{"compound": "K2Mg2AsP", "space_group": "P21/m", "system": "(2,2) superlattice", "method": "DFT-r2SCAN", "density [g/cm³]": 2.496, "mean distance to the nearest neighbour [Å]": 2.904, "lattice constant a [Å]": 7.668, "lattice constant b [Å]": 4.493, "lattice constant c [Å]": 8.986, "β of the conventional cell [°]": 90.03}
{"compound": "RbNa2H3", "space_group": "Immm", "method": "DFT (LDA)", "formation energy [eV per atom]": -0.28}
{"compound": "BaCaAuP", "space_group": "F-43m", "method": "DFT-PBEsol", "theoretical band gap [eV]": 0.43}
{"compound": "YAlN2", "space_group": "I-42d", "method": "DFT-PBEsol", "volume [Å³ per atom]": 12.5}